Simulation summary

| Crystal | Case | Theory | Remark | ETS(covered) − ETS(clean), both relative to the gas phase [eV] |
|---|---|---|---|---|
| the reaction Rh(Me-amd)(CO)2* → Rh(CO)2* + Me-amd* on Rh(111) precovered with 10.2 O per nm² | 1.57 nm² cell, Me-amd: N,N'-dimethylacetamidinate | optB88-vdW//rev-vdW-DF2 | the same calculation in rev-vdW-DF2 missed its lab check on clean surfaces' barriers; DFT didn't follow the whole path; it binds differently on the clean surface | 2.34 |
| reaction CH3OH* → CH3* + OH* on Ir(111) precovered with 1.9 (MeCp) per nm² | periodic surface cell of 1.61 square nanometres | rev-vdW-DF2 | this method missed its lab check on clean surfaces' barriers; it binds differently on the clean surface; the clean surface's cell may differ in width | -0.09 |
| NH3* → NH2* + H* on ethylbenzene-precovered Ru(10-15) (1.8 molecules/nm²) | 1.69 nm² cell, PhEt: ethylbenzene | r2SCAN+rVV10//rev-vdW-DF2 | the same calculation in rev-vdW-DF2 missed its lab check on clean surfaces' barriers; the clean surface's cell may differ in width | 0.66 |
| reaction MoH2Cp2* → MoH2(Cp)* + (Cp)* on Mo(110) precovered with 10.3 CO per nm² | periodic surface cell of 1.75 square nanometres | RPBE//rev-vdW-DF2 | the saddle has no imaginary mode on a rigid slab | 5.04 |
| the reaction Al(CH3)2Cl* → Al(CH3)2* + Cl* on Al/Ir-terminated IrAl(110) precovered with 3.9 Al per nm² | 1.02 nm² cell | rev-vdW-DF2 | this method missed its lab check on clean surfaces' barriers; the clean surface's value is doubtful | 0.05 |
| SiH2I2(ads) → SiH2I(ads) + I(ads) on Si-terminated tetragonal MoSi2(112), CO-precovered at 9.7 nm⁻² | periodic surface cell of 1.24 square nanometres | rev-vdW-DF2 | this method missed its lab check on clean surfaces' barriers; the layer has a lower arrangement that the search missed; the barrier may be too high, as the path starts above the reactants' lowest state; the surface itself rearranges; counts from the reactant's rearranged layer; the top may be too high, as its layer is in a higher form than the reactant's; may include a further rebuilding of the surface; it binds differently on the clean surface | 1.87 |
| SiHCl3* → SiCl3* + H* on Ni/Si-terminated NiSi(111) with 1.9 Cp/nm² preadsorbed | periodic surface cell of 1.54 square nanometres | RPBE//rev-vdW-DF2 | the saddle is mainly another motion than the bond's breaking; the clean surface's cell may differ in width | -0.11 |
| cleavage of AlCl3* into AlCl2* and Cl* on the (110) face of Al/Ni-terminated NiAl predosed with 2.4 acac per square nanometre | 1.64 nm² cell, acac: acetylacetonate | RPBE//rev-vdW-DF2 | the saddle has no imaginary mode on a rigid slab; the clean surface's cell may differ in width | 0.60 |
| reaction Ru(acac)2(CO)2* → Ru(acac)(CO)2* + acac* on Al-terminated RuAl(100) precovered with 2.5 CH3 per nm² | 1.61 nm² cell, acac: acetylacetonate | optB88-vdW//rev-vdW-DF2 | the same calculation in rev-vdW-DF2 missed its lab check on clean surfaces' barriers; the clean surface was searched harder than the layer; it binds differently on the clean surface | -0.06 |
| Langmuir–Hinshelwood step NiCl2* + H* → NiCl* + HCl* on H-precovered (7.8 H per nm²), Si-terminated NiSi2(111) | periodic surface cell of 1.15 square nanometres | optB88-vdW//rev-vdW-DF2 | the same calculation in rev-vdW-DF2 missed its lab check on clean surfaces' barriers; the layer rearranges into a higher form than its reference, and a lower one may exist | 0.69 |
| the reaction Ti(N(CH3)2)4* + H* → Ti(N(CH3)2)3* + HN(CH3)2* on Si-terminated C54-TiSi2(111) precovered with 13.2 H per nm² | 1.82 nm² cell | RPBE//rev-vdW-DF2 | the layer has a lower arrangement that the search missed; the surface itself rearranges; the layer rearranges into a lower form than its reference; the search may have missed a lower arrangement of the layer; may include a further rebuilding of the surface; the clean surface was searched harder than the layer; the clean surface's cell may differ in width; the clean surface's value is doubtful | 1.09 |
| reaction Co(acac)2* → Co(CH3C(O)CHC(CH2)O)(acac)* + H* on Co/Si-terminated CoSi(100) precovered with 5.1 CH3 per nm² | 1.56 nm² cell, acac: acetylacetonate | r2SCAN+rVV10//rev-vdW-DF2 | the same calculation in rev-vdW-DF2 missed its lab check on clean surfaces' barriers; the energy of spin polarization is rev-vdW-DF2's; the slab's lower magnetic state isn't used; may be off by tenths of an eV, from the treatment of spin; may be bound too weakly, as this method favours another spin; it binds differently on the clean surface | 2.91 |
| reaction Pt(CH3)2(CO)2* → Pt(CH3)2(CO)* + CO* on Si-terminated PtSi(011) (axes b < a < c) precovered with 5.7 Cl per nm² | periodic surface cell of 1.58 square nanometres | r2SCAN+rVV10//rev-vdW-DF2 | the same calculation in rev-vdW-DF2 missed its lab check on clean surfaces' barriers; it binds differently on the clean surface | 2.06 |